Calculations on the (11-20) surface plane of AuAgCs2Te2 (space group P-6m2, #187) (slab thickness = 9.5 Å) with r2SCAN meta-GGA yield an electron affinity of 2.03 eV.